DFT results

r2SCAN gives Tl2Cu2TiSe4 in C2/m, monoclinic a mean distance d_avg of the 6 nearest atoms from the Ti site of 2.624 angstrom. PBEsol gives MnNiN2 in I-42d, tetragonal a mean atomic volume of 9.5 A^3/atom. r2SCAN predicts that NaAc2OsSe6 in Fm-3m, cubic has a mean atomic volume of 25.6 A^3/atom. LDA gives In2Te in Fmm2, orthorhombic (applied [100]–[010] shear of +1.8%) a N(E) within ~0.2 eV of EF of 0.363 states/eV per atom, a mean Fermi velocity ⟨vF⟩ of 7.740 10⁵ m/s, an E_strain of 0.849 meV/atom and a shear stress component of 0.520 GPa. r2SCAN gives Y3ScO6 in R-3 (+2.25% biaxial strain in the (10-10) plane, other dimensions held) a harmonic average of the effective mass of holes over crystal directions of 1.635 m_e, an E_strain of 14.35 meV/atom and a mean in-plane normal stress in the tension-positive convention of 7.240 GPa. PBEsol gives YAl2GaN4 in Cmmm, orthorhombic a bulk modulus B0 of 216 GPa. PBEsol predicts that Ti2CuAl2 in I4mm (+2% biaxial strain in the (001) plane) has a mean atomic volume of 15.0 A^3/atom. r2SCAN gives anti-La2O3-type Mg3N2 ((11-20) biaxial strain, ε = -3%) a conduction-band effective mass of 0.22 m_e. r2SCAN+rVV10 predicts that PtPd2Te3Se3 in R3, rhombohedral has a heat of formation of -0.37 eV/atom. mTASK predicts that Eu3SnSeTe3 in R3m, rhombohedral has a calculated energy gap of 0.00 eV. MACE-MPA-0 (machine-learned potential) predicts that Co2Ag2GaSb in P-6m2, hexagonal has a mean atomic volume of 15.5 A^3/atom. rev-vdW-DF2 predicts that Ca2MnI6 in R-3, rhombohedral has an elastic stiffness coefficient c44 of 5.64 GPa, a maximum atom-resolved spin moment of 4.344 μ_B and a VRH Poisson's ratio of 0.264.